Computed values

2H-MoS2 (#194), Ti(Mo)-O(S) pair, 2H polytype, at the measured lattice, charge -2, atom: Ti with 1 O at 2.02 Å and 5 S at 2.41 to 2.42 Å, part of the defect
functional: DFT-r2SCAN
ground-state partial charge on titanium from Bader analysis: 1.68 e

OH-terminated anatase TiO2(001) (4.7 terminal OH nm⁻²), surface Ti atom (bonded to 4 O, and to O of the adsorbate; 1.5 Å below the adsorbate-free surface's top heavy atom) beside the adsorbed product of the step OH* + EtOH → OEt* + H2O, adsorbate coverage of 0.78 per nm²
functional: r²SCAN on r²SCAN+rVV10 geometries
remark: the real surface's full reconstruction is left out; the product may have lower forms
Bader effective charge of titanium in the ground state: 2.27 e
Bader charge of Ti with the core hole (hole charge included): 2.07 e

OH-terminated amorphous Al2O3 (7.2 OH nm⁻²), Ti atom (in Cl3Ti; bonded to 3 Cl, and to O of the surface) of the adsorbed product of the step O-H* + TiCl4 → O-TiCl3* + HCl, adsorbate coverage of 0.90 per nm²
functional: r²SCAN on r²SCAN+rVV10 geometries
remark: one small patch, and a learned potential made the glass; the surface is metastable, as it has a lower form; the product may have lower forms; less sure, as electrons probably drifted into a level that the hole pulls down
Bader charge of Ti with the core hole (hole charge included): 1.82 e
number of electrons gained by the adsorbate on core-hole formation from Bader analysis, which overestimates the charge transfer: 0.44

clean TiN(100) surface, surface Ti atom (bonded to 5 N, and to N of the adsorbate; level with the adsorbate-free surface's top heavy atom; one of 2 alike) beside the adsorbed product of the step Zr(NMe2)4 → Zr(NMe2)3* + NMe2*, adsorbate coverage of 0.86 per nm²
functional: r²SCAN on r²SCAN+rVV10 geometries
remark: the program warned about the relaxation's electronic state; the product may have lower forms
Bader effective charge of titanium in the ground state: 1.80 e
Bader charge of Ti with the core hole (hole charge included): 1.43 e
max–min spread in initial-state Ti 2p3/2 chemical shifts among like atoms: 0.06 eV

MgO (#225), Va(Mg)-Ti(Mg) pair, charge 0, atom: Ti with 6 O at 1.89 to 2.12 Å, part of the defect
functional: DFT-r2SCAN
ground-state partial charge on titanium from Bader analysis: 2.25 e

hydroxylated bixbyite Y2O3(111), with 3.1 bridging OH per nm², Ti atom (in Cl3Ti; bonded to 3 Cl, and to 2 O of the surface) of the adsorbed product of the step O-H* + TiCl4 → O-TiCl3* + HCl, coverage 0.52 per nm²
functional: r²SCAN on r²SCAN+rVV10 geometries
remark: the product may have lower forms
Bader effective charge of titanium in the ground state: 2.07 e

bare C54-TiSi2(001), surface Ti atom (bonded to 8 Si, and to Cl of the adsorbate; 0.1 Å above the adsorbate-free surface's top heavy atom; one of 3 alike) beside reacted GaCl3 (split into Ga (on Si) and 3 × Cl (on Ti)), coverage 0.64 per nm²
functional: r²SCAN on r²SCAN+rVV10 geometries
remark: the thin slab distorts; the surface is metastable, as it has a lower form; other products may be lower
Bader effective charge of titanium in the ground state: 1.38 e
Bader charge of Ti with the core hole (hole charge included): 0.97 e

Ti-atom interstitial in amorphous SiCN:H film material with hydrogen concentration of 39 at.%, net charge 0, mean of the cells
functional: DFT-r2SCAN
remark: the glass is a bond-switching model
Bader atomic charge of Ti at the TS of the hop: 1.39 e
net spin moment at the migration saddle point: 0.5 μ_B
NN distance of Ti (migration transition state, TS): 1.81 angstrom
E_strain of the glass (transition state of migration): 5.40 eV

4H-CSi, Ti(Si)-F(C) pair, 4H polytype, charge +1, on the C site with 4 Si at 1.88 to 1.90 Å and the Si site with 4 C at 1.88 to 1.89 Å, atom: Ti with 3 C at 1.98 to 2.20 Å and 1 F at 2.14 Å, part of the defect
functional: DFT-r2SCAN
ground-state partial charge on titanium from Bader analysis: 1.68 e

AlRh (#221), titanium diffusion by exchange with a vacancy, Rh-site substitutional–vacancy pair, vacancy also on the Rh site
functional: DFT-r2SCAN
titanium Bader net charge in the minimum-energy state: 0.95 e
local magnetic moment on Ti in the most stable configuration: 1.14 μ_B
ground-state relaxation volume: 1.1 Å³
shortest Ti-Al distance in the lowest-energy state: 2.64 angstrom
shortest Ti-Rh distance in the lowest-energy state: 2.95 angstrom

Si3Ti5 (#193), Mn5Si3-type
functional: DFT-r2SCAN
Bader net atomic charge on Ti with 5 Si and 4 Ti nearest neighbours: 1.12 e
Bader net atomic charge on Si with 9 Ti and 2 Si nearest neighbours: -1.84 e
Bader charge of Ti on the site with 8 Ti and 6 Si neighbors: 1.08 e

dimerized (100) surface of Si0.5Ge0.5 with (2×1) periodicity and one hydrogen atom adsorbed on each dimer atom, Ti atom (in Cl3Ti; bonded to 3 Cl, and to Si of the surface) of the adsorbed product of the step Si-H* + TiCl4 → Si-TiCl3* + HCl, adsorbate coverage of 0.82 per nm²
functional: r²SCAN on r²SCAN+rVV10 geometries
remark: one random arrangement of the alloy; the product may have lower forms; less sure, as electrons probably drifted into a level that the hole pulls down
Bader charge of Ti with the core hole (hole charge included): 1.42 e
number of electrons gained by the adsorbate on core-hole formation from Bader analysis, which overestimates the charge transfer: 0.86